Computed values

| Compound | System | Functional | Mean length of its W-W bonds to the surface (before the kick) [Å] | Length of its W-F bond to the surface (before the kick) [Å] | Bader charge of the kicked W (before the kick) [e] | Mean Bader charge of the F bonded to it (before the kick) [e] | Mean Bader charge of the W bonded to it (before the kick) [e] |
|---|---|---|---|---|---|---|---|
| F/W(110) at a coverage of 4.7 atoms/nm² | recoil ejection of W from the surface, kick along the outward normal to the W atom, which has 10 W-W and 1 W-F bonds to the surface and lies 1.59 Å below the highest atom, 0.85 nm² cell at 0 K | r2SCAN meta-GGA | 2.89 | 2.24 | 0.16 | -0.71 | 0.13 |